Computed values

* aqueous species Si(OH)3(H2O)2⁺, TBPY-5 geometry, singlet spin state: B3LYP-D4/C-PCM with no outer waters length of the Si–O(H) bond 1.637 angstrom, shortest Si–O(aqua) bond length 1.889 angstrom, maximum Si–O distance to coordinated water 1.928 angstrom